DFT results

r²SCAN+rVV10 run on CsK2Au3C6 (space group No. 12) (remark: doubtful: it includes the strain energy of another functional's geometry) finished: CsAuC2–KAuC2 mixing energy (P4/mmm endmembers as reference) = 15.99 meV per atom